compound & space group & system & functional & isomeric shift of Sb referred to InSb [mm/s] & Sb quadrupole coupling constant [mm/s] & Vzz at the Sb nucleus [×10²¹ V/m²] & quadrupole asymmetry parameter for antimony \\
\hline
SbAs2P & Pm & 121Sb Mössbauer spectrum & r2SCAN+rVV10 & -3.32 & 7.07 & -16.1 & 0.25 \\
KV₂SbO₈ & C2/m & 121Sb Mössbauer spectrum & r²SCAN & 8.89 & 0.80 & -1.82 & 0.70 \\